{"compound": "crystalline Si(110) with a nitrided SiO2 overlayer", "system": "N atom (bonded to 3 Si at 1.72 to 1.75 Å; 0.0 Å from the defect's centre; 0.2 Å into the Si from the interface) at an N dangling bond (backed by two Si) (charge 0; spin moment 1 μB; 0.2 Å into the Si from the interface) in a stack", "method": "PBEsol ΔSCF on HSE06 geometries", "remark": "atoms' shifts narrowly missed their lab check; one small model of the interface; the defect has rebonded away from its first site", "N 1s ΔBE, initial-state part (with defect minus without, same atom) [eV]": 0.62, "N 1s ΔBE, final-state part (with defect minus without, same atom) [eV]": -0.54}
{"compound": "pristine molybdenum (110) substrate", "system": "N atom (in C8H24N4Ta; bonded to 2 C and Ta) of the adsorbed product of the step Ta(NMe2)5 → Ta(NMe2)4* + NMe2*, coverage = 0.89/nm2", "method": "r2SCAN ΔSCF on r2SCAN+rVV10 geometries", "remark": "not checked against measurements; the product may have lower forms", "initial-state part of the N 1s shift (relative to N bonded to 2 C and Ta in gaseous Ta(NMe2)5, the mean over its unlike such atoms, after adding the adsorbate-free surface's work function) [eV]": 2.06}
{"compound": "diamond cubic Si", "system": "complex formed by a substitutional N impurity and a substitutional Ge impurity, charge +1, atom: N with 3 Si at 1.97 Å and 1 Ge at 2.34 Å, part of the defect", "method": "r2SCAN ΔSCF", "remark": "such values missed their lab check; one k-point can split like atoms by about 0.3 eV", "initial-state contribution to the N 1s core-level shift relative to substitutional N on the Si site in charge state -1 [eV]": 2.21}
{"compound": "dehydrated a-SiO2 surface carrying free OH groups (1.4 per nm²) alongside strained, exposed Si atoms", "system": "N atom (bonded to H, N and C) of intact adsorbed benzotriazole, coverage = 0.69/nm2", "method": "r2SCAN ΔSCF on r2SCAN+rVV10 geometries", "remark": "not checked against measurements; one small patch, and a learned potential made the glass; the surface is metastable, as it has a lower form", "initial-state part of the N 1s shift (relative to N bonded to H, C and N in gaseous benzotriazole) [eV]": 2.53}